When a Nb_Hf center in baddeleyite-type HfO2 (N↑ − N↓ equivalent to 1 μB at q = 0 and 2 μB at q = -1) is calculated with HSE06, the mass-weighted atomic displacement between the relaxed 0 and -1 charge states is 1.49 amu^½ Å and the maximum displacement of any atom between the q = 0 and q = -1 geometries is 0.11 Å.